formula & space group & method & mean atomic volume of the MLFF-optimized structure [Å3/atom] & MLIP formation energy (MLIP-relaxed structures) [eV per atom] & MLIP energy above competing phases (MLIP-relaxed structures) [meV atom⁻¹] \\
\hline
Sr2Pt & Cmcm & the learned potential PET-MAD, at its own relaxed structure and not DFT's & 35.14 & -0.609 & 111 \\
Ag$_{2}$O$_{5}$PtZr & C2 & the learned potential PET-MAD, at its own relaxed structure and not DFT's & 13.29 & -1.425 & 99 \\